Calculated properties

amorphous mixed oxide of indium, gallium and zinc in the atomic proportions 5:1:6, In atom (bonded to 5 O; 3.56 Å from the defect) at an O vacancy holding one H (charge -1; as H on metal; the missing O was bonded to 2 In and 1 Ga; nearest metals Ga at 1.6 Å, In at 1.7 Å, In at 2.4 Å, Zn at 3.3 Å and Zn at 3.7 Å) / HSE06 on r2SCAN geometries (remark: such values missed their lab check, which had only other elements; a learned potential made the glass; it may ionize in a larger cell; metals trap two of the electrons, and in HSE06 such forms are almost never as stable as charge +1; the sign means little, as η is near 1) / quadrupole coupling constant C_Q of ¹¹⁵In: -291 MHz
amorphous mixed oxide of indium, gallium and zinc in the atomic proportions 3:1:1, In atom (bonded to 6 O; 3.91 Å from the defect) at an O vacancy holding one H (charge +1; as H on metal; the missing O was bonded to 4 In; nearest metals In at 2.1 Å, In at 2.2 Å, In at 2.6 Å, In at 2.6 Å and In at 3.7 Å) / r2SCAN meta-GGA (remark: such values missed their lab check, which had only other elements; a learned potential made the glass; the sign means little, as η is near 1) / quadrupole coupling constant C_Q of ¹¹⁵In: 224 MHz / η (EFG): 0.93
In2O3 (amorphous), In atom (bonded to 5 O; to 6 O without the defect; 2.57 Å from the defect) at an O vacancy (charge +2; the missing O was bonded to 4 In; nearest metals In at 2.1 Å, In at 2.1 Å, In at 2.6 Å, In at 3.0 Å and In at 3.5 Å) / LAK on r2SCAN geometries (remark: such values missed their lab check, which had only other elements; a learned potential made the glass) / quadrupole coupling constant C_Q of ¹¹⁵In: 141 MHz
amorphous In-Ga-O with In:Ga = 1:1, In atom (bonded to 6 O; 3.44 Å from the defect) at an O vacancy holding one H (charge +1; as H on metal; the missing O was bonded to 2 In and 2 Ga; nearest metals Ga at 1.6 Å, In at 2.2 Å, In at 2.3 Å, Ga at 2.6 Å and Ga at 3.6 Å) / r2SCAN meta-GGA (remark: such values missed their lab check, which had only other elements; a learned potential made the glass; the sign means little, as η is near 1) / quadrupole coupling constant C_Q of ¹¹⁵In: 235 MHz / η (EFG): 0.90
amorphous In-Zn-O with In:Zn = 5:1, In atom (neighbours O at 2.06, 2.10, 2.11, 2.15 and 2.22 Å; nearest metal In at 3.14 Å; 2.58 Å from the defect) at interstitial H (charge +1; as a hydroxyl; nearest metals In at 2.6 Å, In at 2.6 Å, In at 2.6 Å, In at 2.8 Å and In at 3.4 Å) / r2SCAN meta-GGA (remark: such values missed their lab check, which had only other elements; a learned potential made the glass) / quadrupole coupling constant C_Q of ¹¹⁵In: 285 MHz / η (EFG): 0.27
a-InGaZnO4 cooled at a rate of 270 × 10¹² K/s, In atom (bonded to 6 O; 3.76 Å from the defect) (the higher in coupling of 2 such) at an O vacancy with one H 4.6 Å away (charge +1; as H on metal; the missing O was bonded to 1 In and 3 Zn; the metals nearest to the vacant site are Zn at 1.9 Å, Zn at 2.3 Å, In at 2.6 Å, Zn at 2.9 Å and Ga at 3.2 Å) / HSE06 on r2SCAN geometries (remark: such values missed their lab check, which had only other elements; a learned potential made the glass; includes a lasting rearrangement of the glass) / quadrupole coupling constant C_Q of ¹¹⁵In: -104 MHz
amorphous mixed oxide of indium, gallium and zinc in the atomic proportions 10:1:1, In atom (bonded to 5 O; 3.78 Å from the defect) at an O vacancy (charge 0; the missing O was bonded to 4 In; nearest metals In at 1.5 Å, In at 1.9 Å, In at 2.4 Å, In at 2.6 Å and In at 3.7 Å) / r2SCAN meta-GGA (remark: such values missed their lab check, which had only other elements; a learned potential made the glass; includes a lasting rearrangement of the glass) / quadrupole coupling constant C_Q of ¹¹⁵In: 153 MHz / η (EFG): 0.72
amorphous mixed oxide of indium, gallium and zinc in the atomic proportions 1:4:1, In atom (bonded to 6 O at 2.12 to 2.31 Å), quenched sample no. 6, free of defects / HSE06 on r2SCAN geometries (remark: such values missed their lab check, which had only other elements; a learned potential made the glass) / quadrupole coupling constant C_Q of ¹¹⁵In: -138 MHz
amorphous In-Ga-O with In:Ga = 2:1, In atom (bonded to 5 O at 2.07 to 2.25 Å), quenched sample no. 4, free of defects / r2SCAN meta-GGA (remark: such values missed their lab check, which had only other elements; a learned potential made the glass) / quadrupole coupling constant C_Q of ¹¹⁵In: -268 MHz / η (EFG): 0.59
amorphous mixed oxide of indium, gallium and zinc in the atomic proportions 4:1:1, In atom (bonded to 6 O; 2.95 Å from the defect) at an O vacancy holding one H (charge -1; as H on metal; the missing O was bonded to 4 In; nearest metals In at 1.6 Å, In at 2.0 Å, In at 2.3 Å, In at 2.7 Å and In at 3.8 Å) / LAK on r2SCAN geometries (remark: such values missed their lab check, which had only other elements; a learned potential made the glass; it may ionize in a larger cell; metals trap two of the electrons, and in HSE06 such forms are almost never as stable as charge +1) / quadrupole coupling constant C_Q of ¹¹⁵In: -152 MHz
amorphous In-Zn-O with In:Zn = 1:2, In atom (with a share of the trapped electrons; neighbours O at 2.22, 2.23 and 2.26 Å; nearest metal Zn at 2.87 Å; 4.03 Å from the defect) at an O vacancy holding one H (charge -1; as H on metal; the missing O was bonded to 4 Zn; nearest metals Zn at 1.7 Å, Zn at 1.8 Å, Zn at 2.3 Å, Zn at 3.2 Å and Zn at 3.4 Å) / LAK on r2SCAN geometries (remark: such values missed their lab check, which had only other elements; a learned potential made the glass; it may ionize in a larger cell; metals trap two of the electrons, and in HSE06 such forms are almost never as stable as charge +1; includes a lasting rearrangement of the glass; the sign means little, as η is near 1) / quadrupole coupling constant C_Q of ¹¹⁵In: -247 MHz / η (EFG): 0.86
amorphous mixed oxide of indium, gallium and zinc in the atomic proportions 2:1:1, In atom (bonded to 4 O; 3.02 Å from the defect) at interstitial H (charge +1; as a hydroxyl; nearest metals Zn at 2.6 Å, In at 2.7 Å, In at 3.0 Å, In at 3.0 Å and In at 3.0 Å) / r2SCAN meta-GGA (remark: such values missed their lab check, which had only other elements; a learned potential made the glass; includes a lasting rearrangement of the glass) / quadrupole coupling constant C_Q of ¹¹⁵In: 246 MHz / η (EFG): 0.30
amorphous In-Zn oxide (In:Zn = 2:1), In atom (bonded to 5 O; to 6 O without the defect; 2.69 Å from the defect) at an O vacancy (charge +2; the missing O was bonded to 3 In; nearest metals In at 2.3 Å, In at 2.7 Å, In at 2.8 Å, Zn at 2.9 Å and Zn at 3.0 Å) / r2SCAN meta-GGA (remark: such values missed their lab check, which had only other elements; a learned potential made the glass; includes a lasting rearrangement of the glass) / quadrupole coupling constant C_Q of ¹¹⁵In: 274 MHz / η (EFG): 0.66
amorphous mixed oxide of indium, gallium and zinc in the atomic proportions 1:3:6, In atom (bonded to 6 O; to 5 O without the defect; 3.30 Å from the defect) at an O vacancy holding one H (charge -1; as H on metal; the missing O was bonded to 1 Ga and 3 Zn; nearest metals Ga at 1.8 Å, Zn at 2.0 Å, Zn at 2.0 Å, Zn at 2.6 Å and In at 3.3 Å) / HSE06 on r2SCAN geometries (remark: such values missed their lab check, which had only other elements; a learned potential made the glass; it may ionize in a larger cell; metals trap two of the electrons, and in HSE06 such forms are almost never as stable as charge +1) / quadrupole coupling constant C_Q of ¹¹⁵In: -87 MHz
amorphous In-Ga-Zn oxide (In:Ga:Zn = 2:1:3), In atom (bonded to 6 O; 3.65 Å from the defect) at an O vacancy holding one H (charge +1; as H on metal; the missing O was bonded to 2 In and 1 Ga; nearest metals In at 2.1 Å, In at 2.3 Å, Ga at 2.7 Å, Zn at 3.0 Å and Ga at 3.2 Å) / HSE06 on r2SCAN geometries (remark: such values missed their lab check, which had only other elements; a learned potential made the glass; includes a lasting rearrangement of the glass) / quadrupole coupling constant C_Q of ¹¹⁵In: 154 MHz
amorphous mixed oxide of indium, gallium and zinc in the atomic proportions 2:3:1, In atom (bonded to 5 O; to 4 O without the defect; 2.62 Å from the defect) at interstitial H (charge +1; as a hydroxyl; nearest metals Zn at 2.3 Å, Ga at 2.6 Å, In at 2.6 Å, In at 2.7 Å and Ga at 2.9 Å) / HSE06 on r2SCAN geometries (remark: such values missed their lab check, which had only other elements; a learned potential made the glass) / quadrupole coupling constant C_Q of ¹¹⁵In: -233 MHz
amorphous In-Ga-O with In:Ga = 1:5, In atom (bonded to 6 O at 2.11 to 2.35 Å), quenched sample no. 4, free of defects / r2SCAN meta-GGA (remark: such values missed their lab check, which had only other elements; a learned potential made the glass) / quadrupole coupling constant C_Q of ¹¹⁵In: 177 MHz / η (EFG): 0.41
amorphous In-Ga-O with In:Ga = 1:2, In atom (with a share of the trapped electrons; neighbours O at 2.13 and 2.17 Å; nearest metal Ga at 2.98 Å; 1.79 Å from the defect) at an O vacancy (charge 0; the missing O was bonded to 2 In and 2 Ga; nearest metals In at 1.8 Å, Ga at 2.1 Å, Ga at 2.1 Å, In at 2.6 Å and Ga at 3.3 Å) / r2SCAN meta-GGA (remark: such values missed their lab check, which had only other elements; a learned potential made the glass) / quadrupole coupling constant C_Q of ¹¹⁵In: -479 MHz / η (EFG): 0.79
amorphous mixed oxide of indium, gallium and zinc in the atomic proportions 3:2:1, In atom (bonded to 6 O at 2.11 to 2.37 Å), quenched sample no. 6, free of defects / HSE06 on r2SCAN geometries (remark: such values missed their lab check, which had only other elements; a learned potential made the glass) / quadrupole coupling constant C_Q of ¹¹⁵In: 209 MHz
amorphous mixed oxide of indium, gallium and zinc in the atomic proportions 5:1:3, In atom (with a share of the trapped electrons; neighbours O at 2.16, 2.29, 2.31, 2.32 and 2.43 Å; nearest metal In at 2.92 Å; 1.91 Å from the defect) at an O vacancy holding one H (charge -1; as H on metal; the missing O was bonded to 4 In; nearest metals In at 1.8 Å, In at 1.9 Å, In at 2.1 Å, In at 2.8 Å and Ga at 3.7 Å) / LAK on r2SCAN geometries (remark: such values missed their lab check, which had only other elements; a learned potential made the glass; it may ionize in a larger cell; metals trap two of the electrons, and in HSE06 such forms are almost never as stable as charge +1) / quadrupole coupling constant C_Q of ¹¹⁵In: 210 MHz / η (EFG): 0.88
amorphous In-Ga-O with In:Ga = 3:1, In atom (bonded to 6 O; to 5 O without the defect; 2.56 Å from the defect) at interstitial H (charge -1; as a hydroxyl; nearest metals In at 2.6 Å, In at 2.6 Å, In at 2.7 Å, In at 2.7 Å and In at 3.1 Å) / r2SCAN meta-GGA (remark: such values missed their lab check, which had only other elements; a learned potential made the glass; metals trap two of the electrons, and in HSE06 such forms are almost never as stable as charge +1; includes a lasting rearrangement of the glass) / quadrupole coupling constant C_Q of ¹¹⁵In: 247 MHz / η (EFG): 0.83
amorphous mixed oxide of indium, gallium and zinc in the atomic proportions 1:1:4, In atom (bonded to 5 O at 2.08 to 2.22 Å), quenched sample no. 5, free of defects / r2SCAN meta-GGA (remark: such values missed their lab check, which had only other elements; a learned potential made the glass) / quadrupole coupling constant C_Q of ¹¹⁵In: -206 MHz / η (EFG): 0.40
amorphous In-Zn-O with In:Zn = 1:5, In atom (bonded to 5 O; to 6 O without the defect; 2.67 Å from the defect) at an O vacancy (charge +2; the missing O was bonded to 2 In and 2 Zn; nearest metals Zn at 2.3 Å, Zn at 2.4 Å, In at 2.4 Å, In at 2.7 Å and Zn at 2.9 Å) / r2SCAN meta-GGA (remark: such values missed their lab check, which had only other elements; a learned potential made the glass) / quadrupole coupling constant C_Q of ¹¹⁵In: 271 MHz / η (EFG): 0.52